Within DFT-LDA, TiRhCuSi2 (I-4m2, tetragonal) is found to have a D(E) averaged from about 0.2 eV below to about 0.2 eV above E_F of 0.451 states/eV per atom.

Within r2SCAN+SOC, HfPdCu (I4mm, tetragonal) is found to have a D(E) averaged from about 0.2 eV below to about 0.2 eV above E_F of 0.356 states/eV per atom and an average band velocity magnitude at E_F of 5.344 10⁵ m/s.

Within rVV10, CuSiSO2 (Pmc21, orthorhombic) (under 4 GPa) is found to have a D(E) averaged from about 0.2 eV below to about 0.2 eV above E_F of 0.344 states/eV per atom and a spin polarization near E_F of -50.08 %.

Within r2SCAN+SOC, Al5N2P2Sb (R3m) (remark: doubtful) is found to have a D(E) averaged from about 0.2 eV below to about 0.2 eV above E_F of 0.173 states/eV per atom.

In2NBi (P4/nmm) was studied in r2SCAN+SOC, where its D(E) averaged from about 0.2 eV below to about 0.2 eV above E_F equals 0.412 states/eV per atom.

SnReS4 (Cm, monoclinic) was studied in r2SCAN+rVV10+SOC, where its D(E) averaged from about 0.2 eV below to about 0.2 eV above E_F equals 0.162 states/eV per atom.

Within HSE03, Fe3GeAl2 (P4/mmm, tetragonal) (remark: doubtful: the cell isn't fully relaxed) is found to have a D(E) averaged from about 0.2 eV below to about 0.2 eV above E_F of 0.450 states/eV per atom, a spin polarization near E_F of -54.18 % and a maximum local spin moment of 2.762 μB.

IrZn6 (Fm-3m, cubic) was studied in HSE06 hybrid DFT, where its D(E) averaged from about 0.2 eV below to about 0.2 eV above E_F equals 0.218 states/eV per atom.

Rh4Ni (I4/m) (at 10 GPa) was studied in DFT-LDA, where its D(E) averaged from about 0.2 eV below to about 0.2 eV above E_F equals 1.367 states/eV per atom.

Sc3NiGa3Si2 (P-62m, hexagonal) was studied in WC, where its D(E) averaged from about 0.2 eV below to about 0.2 eV above E_F equals 0.464 states/eV per atom.

TiMo5Sb2 (P-4m2, tetragonal) was studied in SG4, where its D(E) averaged from about 0.2 eV below to about 0.2 eV above E_F equals 0.555 states/eV per atom.

Ir2CuZn (P4mm, tetragonal) (under uniaxial strain of -0.75% in the [100] direction) was studied in r2SCAN meta-GGA, where its D(E) averaged from about 0.2 eV below to about 0.2 eV above E_F equals 0.659 states/eV per atom, its average band velocity magnitude at E_F equals 3.823 10⁵ m/s, its strain energy equals 0.575 meV atom⁻¹ and its uniaxial stress (tension positive) equals -2.133 GPa.

TaNbPt2 (C2/m) (+0.8% biaxial strain in the (001) plane) was studied in r2SCAN meta-GGA, where its D(E) averaged from about 0.2 eV below to about 0.2 eV above E_F equals 0.783 states/eV per atom, its strain energy equals 3.103 meV atom⁻¹ and its average of the two in-plane principal stresses (tension taken as positive) equals 3.723 GPa.

As measured, NiO (rock salt, Fm-3m) has an ordered moment of 2 μB (for Ni). Within PBEsol+SOC, NiO (P3m1) is found to have a D(E) averaged from about 0.2 eV below to about 0.2 eV above E_F of 0.966 states/eV per atom, a maximum local spin moment of 1.408 μB and a maximum on-site orbital magnetic moment (absolute value) of 0.115 μB.

ScPtAl (P-62m, hexagonal) was studied in vdW-DF-cx, where its D(E) averaged from about 0.2 eV below to about 0.2 eV above E_F equals 0.708 states/eV per atom.

γ''-NbNi3 (I4/mmm, tetragonal) (under uniaxial strain of -1% in the [001] direction) was studied in HSE06 hybrid DFT, where its D(E) averaged from about 0.2 eV below to about 0.2 eV above E_F equals 0.278 states/eV per atom, its average band velocity magnitude at E_F equals 5.976 10⁵ m/s, its strain energy equals 0.891 meV atom⁻¹ and its uniaxial stress (tension positive) equals -2.356 GPa.

Within vdW-DF-C09, PtNiGe2Si2 (R-3m) is found to have a D(E) averaged from about 0.2 eV below to about 0.2 eV above E_F of 0.340 states/eV per atom.

PdCuZn2 (P4/mmm, tetragonal) was studied in SCAN, where its D(E) averaged from about 0.2 eV below to about 0.2 eV above E_F equals 0.306 states/eV per atom and its average band velocity magnitude at E_F equals 8.992 10⁵ m/s.

Sc3GeSe2 (Immm, orthorhombic) (under uniaxial strain of +1.5% in the [100] direction) was studied in HSE06 hybrid DFT, where its D(E) averaged from about 0.2 eV below to about 0.2 eV above E_F equals 0.255 states/eV per atom, its strain energy equals 1.777 meV atom⁻¹ and its uniaxial stress (tension positive) equals 1.863 GPa.

Within DFT-LDA, TaHfW4Mo2 (P-4m2, tetragonal) is found to have a D(E) averaged from about 0.2 eV below to about 0.2 eV above E_F of 0.566 states/eV per atom.

V2MoFe (F-43m, cubic) was studied in MS2, where its D(E) averaged from about 0.2 eV below to about 0.2 eV above E_F equals 0.592 states/eV per atom, its average band velocity magnitude at E_F equals 2.471 10⁵ m/s and its maximum local spin moment equals 0.546 μB.

Co2HfSi2 (I4/mmm, tetragonal) (biaxial ε_∥ = -3%, (100) plane) was studied in BLYP, where its D(E) averaged from about 0.2 eV below to about 0.2 eV above E_F equals 0.612 states/eV per atom, its strain energy equals 25.63 meV atom⁻¹ and its average of the two in-plane principal stresses (tension taken as positive) equals -10.22 GPa.

MoV (Pm-3m, cubic) was studied in MS2, where its D(E) averaged from about 0.2 eV below to about 0.2 eV above E_F equals 0.687 states/eV per atom and its average band velocity magnitude at E_F equals 6.576 10⁵ m/s.

Ba2SrNa (P4mm, tetragonal) (lattice parameters set to Ba2SrCa values) was studied in r2SCAN+SOC, where its D(E) averaged from about 0.2 eV below to about 0.2 eV above E_F equals 1.221 states/eV per atom and its average band velocity magnitude at E_F equals 2.839 10⁵ m/s.

Within GAM, YIr4In (F-43m) is found to have a D(E) averaged from about 0.2 eV below to about 0.2 eV above E_F of 1.072 states/eV per atom.

Within LDA (VWN), Pb2TiNbO6 (P4/mmm, tetragonal) (biaxial ε_∥ = +2%, (001) plane) is found to have a D(E) averaged from about 0.2 eV below to about 0.2 eV above E_F of 0.264 states/eV per atom.

TaWCu2 (Pm, monoclinic) was studied in r2SCAN meta-GGA, where its D(E) averaged from about 0.2 eV below to about 0.2 eV above E_F equals 0.486 states/eV per atom, its average band velocity magnitude at E_F equals 4.438 10⁵ m/s, its Hill-averaged shear modulus G_H equals 41.53 GPa, its polycrystalline Young's modulus (Hill) equals 116.9 GPa, its Drude plasma energy ħω_p averaged over directions equals 5.086 eV and its mean ρ_0 × λ over crystal directions equals 10.95 10⁻¹⁶ Ω m².

RhNiP (P4/nmm, tetragonal) was studied in r2SCAN meta-GGA, where its D(E) averaged from about 0.2 eV below to about 0.2 eV above E_F equals 0.123 states/eV per atom, its Drude plasma energy ħω_p averaged over directions equals 3.187 eV, its free-carrier plasma energy in the ab plane equals 3.242 eV, its c-axis unscreened plasma energy equals 3.073 eV, its mean ρ_0 × λ over crystal directions equals 31.43 10⁻¹⁶ Ω m² and its basal-plane ρλ equals 29.90 10⁻¹⁶ Ω m².

Within GGA-PBEsol, Ga3AlN3Sb (Cm, monoclinic) (biaxial ε_∥ = +2.4%, (001) plane) is found to have a D(E) averaged from about 0.2 eV below to about 0.2 eV above E_F of 0.037 states/eV per atom, a strain energy of 7.573 meV atom⁻¹ and an average of the two in-plane principal stresses (tension taken as positive) of 3.454 GPa.

Zn2LaAs2 (P-3m1, trigonal) was studied in HSE12, where its D(E) averaged from about 0.2 eV below to about 0.2 eV above E_F equals 0.291 states/eV per atom.

Ca2CdSi (Fm-3m, cubic) was studied in HSE06 hybrid DFT, where its D(E) averaged from about 0.2 eV below to about 0.2 eV above E_F equals 0.199 states/eV per atom, its average band velocity magnitude at E_F equals 4.415 10⁵ m/s, its Hill-averaged shear modulus G_H equals 28.26 GPa, its polycrystalline Young's modulus (Hill) equals 68.63 GPa, its single-crystal elastic constant C11 equals 69.72 GPa and its single-crystal elastic constant C12 equals 25.21 GPa.

ScRhNiZn (F-43m) was studied in vdW-DF-cx, where its D(E) averaged from about 0.2 eV below to about 0.2 eV above E_F equals 0.540 states/eV per atom and its average band velocity magnitude at E_F equals 3.460 10⁵ m/s.